{"formula": "ZrSnF6", "sg": "P2/c", "case": "holes in the valence band", "xc": "HSE06 + SOC", "maximum S²σ/τ at 300 K [×10¹⁰ W/(m K² s)]": 7.1, "maximum S²σ/τ at 600 K [×10¹⁰ W/(m K² s)]": 17, "maximum S²σ/τ at 900 K [×10¹⁰ W/(m K² s)]": 22}
{"formula": "GeO", "sg": "P212121", "xc": "r²SCAN", "static relative permittivity": 13.5}
{"formula": "ThV2O7·2H2O", "sg": "P-1", "xc": "r²SCAN", "hole polaron coupling constant (Froehlich alpha)": 5.52, "average ħω_LO [meV]": 60}
{"formula": "ScGeSe3", "sg": "Cmc2_1", "case": "holes in the valence band", "xc": "HSE06 + SOC", "S at carrier concentration 1e+18 cm⁻³ and T = 900 K [μV K⁻¹]": 3, "S at carrier concentration 1e+19 cm⁻³ and T = 900 K [μV K⁻¹]": 3, "S at carrier concentration 1e+20 cm⁻³ and T = 900 K [μV K⁻¹]": 3, "S at carrier concentration 1e+21 cm⁻³ and T = 900 K [μV K⁻¹]": -1}
{"formula": "Ru2Sb3P", "sg": "Pm", "case": "at a temperature of 600 K", "xc": "r²SCAN", "median free path ℓ of the phonons that carry heat [nm]": 29, "median speed of heat-carrying phonons [km s⁻¹]": 2.6, "median lifetime of the phonons responsible for heat conduction [ps]": 10}
{"formula": "SrGa2O4", "sg": "P2_1/c", "case": "electron carriers", "xc": "HSE06", "S at carrier concentration 1e+18 cm⁻³ and T = 300 K [μV K⁻¹]": -368, "S at carrier concentration 1e+19 cm⁻³ and T = 300 K [μV K⁻¹]": -181, "S at carrier concentration 1e+20 cm⁻³ and T = 300 K [μV K⁻¹]": -52}
{"formula": "Sr5Ge2N6", "sg": "C2/c", "xc": "r²SCAN", "remark": "without LO-TO splitting", "maximum zone-center phonon frequency (no LO-TO splitting) [cm-1]": 720}
{"formula": "ScSe2", "sg": "C2/m", "xc": "r²SCAN", "1D u_rms(Sc) at 0 K [Å]": 0.048, "1D u_rms(Se) at 0 K [Å]": 0.042}
{"formula": "Na2Ni3(PO4)2(OH)2", "sg": "C2/m", "xc": "r2SCAN+U", "1D u_rms(Na) at 0 K [Å]": 0.078, "1D u_rms(Ni) at 0 K [Å]": 0.040, "1D u_rms(H) at 0 K [Å]": 0.125, "1D u_rms(P) at 0 K [Å]": 0.040, "1D u_rms(O) at 0 K [Å]": 0.058}
{"formula": "BeGeP2", "sg": "I-42d", "xc": "HSE06 + SOC", "Seebeck tensor component Saa at 900 K without doping [μV K⁻¹]": 22, "Seebeck coefficient Sc of the undoped material at 900 K [μV K⁻¹]": 326}
{"formula": "BaUTe4", "sg": "C2/m", "case": "at a temperature of 600 K", "xc": "r2SCAN+rVV10", "wavenumber below which vibrational modes carry 50% of the heat current [cm-1]": 33, "wavenumber below which vibrational modes carry 90% of the heat current [cm-1]": 87}
{"formula": "MgZnO2", "sg": "Pmc2_1", "xc": "HSE06", "high-frequency dielectric constant": 3.17, "optical index n": 1.78, "birefringence magnitude": 0.024, "electronic zero-frequency reflectivity R(0)": 0.079, "electronic polarizability αe [Å³ per formula unit]": 4.73}
{"formula": "YAgTe2", "sg": "P-42_1m", "xc": "r2SCAN and r2SCAN+rVV10", "remark": "signs depend on the cell's orientation", "linear electro-optic coefficient r41 [pm/V]": 0.90, "linear electro-optic coefficient r63 [pm/V]": 0.08}
{"formula": "Pr2O2Te", "sg": "I4/mmm", "case": "at a temperature of 600 K", "xc": "r²SCAN", "lattice thermal conductivity along the a axis [W m-1 K-1]": 4.3, "b-direction phonon thermal conductivity kph [W m-1 K-1]": 4.3, "lattice thermal conductivity κl in the c direction [W m-1 K-1]": 1.6}
{"formula": "CaVSi2O6", "sg": "C2/c", "xc": "r2SCAN+U", "convex hull distance ΔE_hull [meV/atom]": 0.0, "ρ_calc [g cm⁻³]": 3.57}
{"formula": "CoSi3P3", "sg": "P2_1", "xc": "r²SCAN", "1D u_rms(Co) at 298 K [Å]": 0.055, "1D u_rms(Si) at 298 K [Å]": 0.067, "1D u_rms(P) at 298 K [Å]": 0.064}
{"formula": "Cu2NiO2", "sg": "C2/c", "xc": "r2SCAN+U", "average on-site harmonic force constant for copper [N/m]": 170, "average on-site harmonic force constant for nickel [N/m]": 199, "average on-site harmonic force constant for oxygen [N/m]": 239}
{"formula": "LaSeF", "sg": "P6_3/mmc", "xc": "HSE06", "high-frequency dielectric constant": 5.49, "optical index n": 2.34, "birefringence magnitude": 0.085, "electronic zero-frequency reflectivity R(0)": 0.161, "electronic polarizability αe [Å³ per formula unit]": 9.11}
{"formula": "Sr2CaMoO6", "sg": "P2_1/c", "xc": "r²SCAN", "band center of the strongest IR absorption [cm-1]": 551, "IR intensity of the most intense mode [km/mol]": 1510, "summed IR intensity ΣI_IR [km/mol]": 11453, "ωLO,max [cm-1]": 732}
{"formula": "InSiSe3", "sg": "P-31m", "case": "at a temperature of 300 K", "xc": "r2SCAN+rVV10", "phonon frequency below which 50% of the heat is carried for a grain size of 100 nm [cm-1]": 42, "phonon frequency below which 90% of the heat is carried for a grain size of 100 nm [cm-1]": 94}
{"formula": "AgMnInTe3", "sg": "Cm", "xc": "r2SCAN+rVV10 and PBEsol+U", "high-frequency dielectric constant": 9.84, "lattice contribution to the permittivity ε_latt": 2.32, "optical index n": 3.14, "birefringence magnitude": 0.034, "electronic zero-frequency reflectivity R(0)": 0.267, "electronic polarizability αe [Å³ per formula unit]": 34.8}
{"formula": "ZrCuSiP", "sg": "P4/nmm", "xc": "r2SCAN + SOC", "remark": "The undoped crystal's own electrons and holes change the coefficient by 10 μV/K or more up to 10²¹ per cm³ at 300 K, up to 10²¹ at 600 K and up to 10²¹ at 900 K, and the second set's often at heavier doping and lower temperature too. Those values, of which some even have their sign reversed, hang on the overlap, and on giving electrons and holes the same relaxation time. r2SCAN can close a real gap. HSE06 gives these bands no gap", "undoped electrical conductivity over relaxation time along the a axis at 300 K [×10¹⁸ per Ω m s]": 280, "undoped electrical conductivity over relaxation time along the a axis at 600 K [×10¹⁸ per Ω m s]": 270, "undoped electrical conductivity over relaxation time along the a axis at 900 K [×10¹⁸ per Ω m s]": 260, "undoped electrical conductivity over relaxation time along the c axis at 300 K [×10¹⁸ per Ω m s]": 98, "undoped electrical conductivity over relaxation time along the c axis at 600 K [×10¹⁸ per Ω m s]": 99, "undoped electrical conductivity over relaxation time along the c axis at 900 K [×10¹⁸ per Ω m s]": 100}
{"formula": "CaNbO4", "sg": "P-1", "case": "holes in the valence band", "xc": "HSE06 + SOC", "remark": "The holes are so heavy that they may hop rather than move in bands, which the calculation assumes", "S at carrier concentration 1e+18 cm⁻³ and T = 900 K [μV K⁻¹]": 800, "S at carrier concentration 1e+19 cm⁻³ and T = 900 K [μV K⁻¹]": 602, "S at carrier concentration 1e+20 cm⁻³ and T = 900 K [μV K⁻¹]": 403, "S at carrier concentration 1e+21 cm⁻³ and T = 900 K [μV K⁻¹]": 198}
{"formula": "CaMg14NiO16", "sg": "Pmmm", "case": "at a temperature of 300 K", "xc": "r2SCAN+U", "phonon thermal conductivity [W m-1 K-1]": 23, "isotopically pure lattice thermal conductivity [W m-1 K-1]": 24, "phonon thermal conductivity κph in grains of size 100 nm [W m-1 K-1]": 10, "phonon thermal diffusivity Dph [mm²/s]": 7.1, "CV [MJ/(m³ K)]": 3.25, "anharmonic linewidth/frequency (heat-capacity-weighted, %)": 1.0}
{"formula": "LaCrSbO6", "sg": "Cc", "xc": "r2SCAN+U and HSE06", "44 component of the elastic stiffness tensor in Voigt notation [GPa]": 56.5, "55 component of the elastic stiffness tensor in Voigt notation [GPa]": 52.4, "66 component of the elastic stiffness tensor in Voigt notation [GPa]": 71.0, "15 component of the elastic stiffness tensor in Voigt notation [GPa]": -26.0, "25 component of the elastic stiffness tensor in Voigt notation [GPa]": 27.5, "35 component of the elastic stiffness tensor in Voigt notation [GPa]": 2.8}
{"formula": "SrZn2As2", "sg": "P-3m1", "xc": "r²SCAN", "highest phonon frequency ω_max [cm-1]": 228, "frequency of the uppermost LO branch as q → 0 [cm-1]": 228, "average phonon wavenumber [cm-1]": 138, "Debye temperature from the first moment of the phonon density of states [K]": 264, "widest phononic band gap [cm-1]": 0, "vibrational energy at 0 K [meV/atom]": 25.6}
{"formula": "ilmenite-type TlSbO3", "sg": "R-3", "case": "holes in the valence band", "xc": "r2SCAN + SOC", "maximum S²σ/τ at 300 K [×10¹⁰ W/(m K² s)]": 6.3, "maximum S²σ/τ at 600 K [×10¹⁰ W/(m K² s)]": 21, "maximum S²σ/τ at 900 K [×10¹⁰ W/(m K² s)]": 37}
{"formula": "Cr3PdN", "sg": "P-4m2", "case": "N 1s core level, reference: TiN, in space group 225", "xc": "r²SCAN", "binding energy relative to the Fermi level [eV]": 396.69, "core-level shift [eV]": -0.48, "initial-state BE shift [eV]": -0.54, "screening contribution to ΔEB [eV]": 0.06}
{"formula": "MgZn2(AsO4)2", "sg": "P2_1/c", "xc": "r²SCAN", "rms vibrational amplitude of As in the a direction at 298 K [Å]": 0.069, "RMS atomic displacement (As, b axis, 298 K) [Å]": 0.079, "298 K rms displacement ⟨u_c²⟩^(1/2) of arsenic atoms [Å]": 0.084, "rms vibrational amplitude of O in the a direction at 298 K [Å]": 0.099, "RMS atomic displacement (O, b axis, 298 K) [Å]": 0.097, "298 K rms displacement ⟨u_c²⟩^(1/2) of oxygen atoms [Å]": 0.105}
{"formula": "Ca2Sn3O8", "sg": "C2/m", "xc": "r²SCAN", "axial strain εa (%) at a volume strain of 1%": 0.43, "percent change in lattice parameter b per 1% change in volume": 0.26, "percentage change in lattice constant c for a volume change of 1%": 0.26}
{"formula": "BaZrWO6", "sg": "P-31c", "case": "at a temperature of 600 K", "xc": "r²SCAN", "median free path ℓ of the phonons that carry heat [nm]": 4.3, "median speed of heat-carrying phonons [km s⁻¹]": 2.2, "median lifetime of the phonons responsible for heat conduction [ps]": 2.2}
{"formula": "Ga4V2O9", "sg": "P-3c1", "xc": "r2SCAN+U", "highest phonon frequency ω_max [cm-1]": 707, "average phonon wavenumber [cm-1]": 376, "Debye temperature from the first moment of the phonon density of states [K]": 721, "widest phononic band gap [cm-1]": 0, "vibrational energy at 0 K [meV/atom]": 69.9, "cv at 298 K [J/g·K]": 0.536}